| Crystal | Space group | Case | Functional | Remark | Result |
|---|---|---|---|---|---|
| HfO2 | P4_2/nmc, #137 | point defect Mn_i | DFT-r2SCAN | this charge state isn't settled | distance from the Mn atom to its nearest neighbour, O (charge +7) 1.82 Å; distance from the Mn atom to its nearest neighbour, O (charge +6) 1.82 Å; distance from the Mn atom to its nearest neighbour, O (charge +4) 1.85 Å; distance from the Mn atom to its nearest neighbour, O (charge +3) 1.86 Å; distance from the Mn atom to its nearest neighbour, O (charge 0) 2.15 Å; distance from the Mn atom to its nearest neighbour, O (charge -2) 2.01 Å |
| Pb2ZrTiO6 | R3m | Mn on Pb's site, on the 3a site with 9 O neighbours at a mean 2.77 Å | DFT-r2SCAN | this charge state isn't settled | distance from the Mn atom to its nearest neighbour, O (charge +4) 1.56 Å; displacement of the Mn atom from the lattice site (charge +4) 1.04 Å; distance from the Mn atom to its nearest neighbour, O (charge +1) 1.88 Å; displacement of the Mn atom from the lattice site (charge +1) 1.37 Å; distance from the Mn atom to its nearest neighbour, O (charge 0) 2.10 Å; displacement of the Mn atom from the lattice site (charge 0) 0.89 Å |
| ordered Hf0.5Zr0.5O2 | P-1, #2 | point defect Mn_Zr, atomically ordered alloy | DD-RSH-CAM | this charge state isn't settled | distance from the Mn atom to its nearest neighbour, O (charge -1) 1.86 Å; displacement of the Mn atom from the lattice site (charge -1) 0.27 Å; distance from the Mn atom to its nearest neighbour, O (charge -2) 2.09 Å; displacement of the Mn atom from the lattice site (charge -2) 0.07 Å |
| tetragonal PbTiO3 | P4mm, #99 | point defect Mn_Pb | DD-RSH-CAM | - | distance from the Mn atom to its nearest neighbour, O (charge +1) 1.86 Å; displacement of the Mn atom from the lattice site (charge +1) 1.20 Å; distance from the Mn atom to its nearest neighbour, O (charge 0) 2.14 Å; displacement of the Mn atom from the lattice site (charge 0) 0.53 Å; distance from the Mn atom to its nearest neighbour, O (charge -1) 2.11 Å; displacement of the Mn atom from the lattice site (charge -1) 0.58 Å |